Within HSE06, monoclinic Mg<sub>2</sub>V<sub>3</sub>O<sub>8</sub> (C2/m) is found to have an E<sub>f</sub> of -2.68 eV atom⁻¹.
WTaMoRu5 (Cm) was studied in LDA (remark: doubtful: it includes the strain energy of another functional's geometry), where its E<sub>f</sub> equals -0.07 eV atom⁻¹.
Within OFR2, tetragonal In<sub>2</sub>GaP<sub>2</sub>As (I4mm) is found to have an E<sub>f</sub> of -0.05 eV atom⁻¹.
hexagonal Mn<sub>2</sub>MoN (P-6m2) was studied in SevenNet-0 (machine-learned potential), where its E<sub>f</sub> equals -0.08 eV atom⁻¹.
Within PBEsol, trigonal Ta<sub>2</sub>MoSi<sub>2</sub>C<sub>5</sub> (P3m1) is found to have an E<sub>f</sub> of 0.15 eV atom⁻¹.
Within SevenNet-0 (machine-learned potential), monoclinic La<sub>3</sub>Au<sub>2</sub>Sn<sub>4</sub> (C2/m) is found to have an E<sub>f</sub> of -0.79 eV atom⁻¹.
Within PBEsol, tetragonal BaMgAg (P4/nmm) is found to have an E<sub>f</sub> of -0.20 eV atom⁻¹.
Within rVV10, C4H12I6O4Ta2 (P-1) is found to have an E<sub>f</sub> of -0.76 eV atom⁻¹.